Computed values

Task: estimate the r²SCAN+U result for trigonal rubidium silver iron fluoride Rb3Ag2FeF9 (P-3m1, No. 164).
Answer: energy of formation -2.40 eV per atom

Q: What does r²SCAN+rVV10 give for monoclinic C10H12N2O10Zn2 (P21/c, No. 14)?
A: The energy of formation is -0.73 eV per atom.

Task: estimate the r²SCAN result for Rb2Au3 (Immm).
Answer: energy of formation -0.34 eV per atom

Q: What does r²SCAN give for Ta8Pd (I4/mmm)?
A: The energy of formation is -0.10 eV per atom.

Task: estimate the r²SCAN+U result for Bi2MnF12 (P1).
Answer: energy of formation -2.27 eV per atom

Q: What does r²SCAN give for rhombohedral intermetallic SrNiCu2 (R3m, No. 160)?
A: The energy of formation is -0.04 eV per atom.

Task: estimate the r²SCAN+rVV10 result for orthorhombic potassium cadmium telluride K2Cd3Te4 (Pnma, No. 62).
Answer: energy of formation -0.80 eV per atom

Task: estimate the r²SCAN result for trigonal potassium thallium cadmium fluoride KTlCdF6 (P312, No. 149).
Answer: energy of formation -2.39 eV per atom

Task: estimate the r²SCAN+rVV10 result for PbAcO (P4/nmm).
Answer: energy of formation -2.33 eV per atom

Q: What does r²SCAN give for orthorhombic intermetallic LaRu2Al10 (Cmcm, No. 63)?
A: The energy of formation is -0.56 eV per atom.

Task: estimate the r²SCAN result for orthorhombic scandium boride Sc3B4 (Immm, No. 71).
Answer: energy of formation -0.71 eV per atom

Q: What does r²SCAN give for K4CePu3O12 (P-1)?
A: The energy of formation is -2.79 eV per atom.

Q: What does r²SCAN+rVV10 give for triclinic C2H14Cl2CuN10O14 (P-1, No. 2)?
A: The energy of formation is -0.32 eV per atom.

Q: What does r²SCAN+U give for Ba3NpF10 (Cmcm)?
A: The energy of formation is -4.16 eV per atom.

Q: What does r²SCAN give for tetragonal Gd1 Ge1 H1 Sc1 (I4/mmm, No. 139)?
A: The energy of formation is -0.78 eV per atom.

Task: estimate the r²SCAN result for monoclinic lanthanum gold germanide La4Au5Ge2 (P2/m, No. 10).
Answer: energy of formation -0.84 eV per atom